Within r2SCAN, Hg4SSeTe2 [#82] (+2.4% (100) biaxial strain) is found to have an E(ε) − E(0) of 3.908 meV/atom and a mean biaxial stress (tension positive) of 0.837 GPa.